DFT results

With mBJ, we obtain for PbSnMgTe<sub>3</sub> [C2, #5] a median of the energy distribution of optical transitions of 2.536 eV. Calculations on HfPtS3Te [P3m1] (+4.5% uniaxial strain along [0001]) with r2SCAN+rVV10 yield a median of the energy distribution of optical transitions of 3.112 eV, an energy difference ΔE with respect to the unstrained lattice of 3.274 meV atom⁻¹ and a uniaxial stress σ (positive in tension) of 1.004 GPa. With DFT-PBEsol, we obtain for Li5AgS4 [C2/m] a median of the energy distribution of optical transitions of 1.744 eV. Calculations on Mg<sub>4</sub>SSe<sub>2</sub>Te [C2, #5] with GW (G0W0 from HSE06) yield a median of the energy distribution of optical transitions of 7.615 eV.